Simulation summary

When O interstitial in an W(110)-electroded amorphous Al<sub>2</sub>O<sub>3</sub> stack (3.5 Å deep in the electrode from interface 1, areal density 8.8×10¹³ cm⁻²) is calculated with r2SCAN (remark: one site in one model), the distance from the O atom to its nearest bonded neighbour, W is 1.95 Å.

When interstitial O in a stack of a-HfO<sub>2</sub> between W(110) electrodes, O-enriched by 6.2 per nm² (3.4 Å deep in the electrode from interface 1, areal density 8.8×10¹³ cm⁻²) is calculated with r2SCAN (remark: one site in one model), the distance from the O atom to its nearest bonded neighbour, W is 1.98 Å and the QTAIM atomic charge of O is -1.34 e.